baddeleyite-type TiO₂
functional: r2SCAN
optical permittivity ε_opt: 6.94
lab value: TiO2 (rutile, P42/mnm): electronic permittivity 7.33 (low temperature)

orthorhombic AgInTe [Pnma, No. 62]
functional: r2SCAN
optical permittivity ε_opt: 19.59
frequency of the lowest Γ-point optical mode: -19 1/cm
frequency of the highest optical mode at the Γ point (LO–TO splitting included): 149 1/cm

PdAs2 [C2/c]
functional: r2SCAN
optical permittivity ε_opt: 22.64

monoclinic Na₂LiNbO₄ [P2/c, No. 13]
functional: r2SCAN
optical permittivity ε_opt: 3.42
frequency of the lowest Γ-point optical mode: 116 1/cm
frequency of the highest optical mode at the Γ point (LO–TO splitting included): 804 1/cm
lowest IR-active phonon frequency: 139 1/cm
Δn(0): 2.06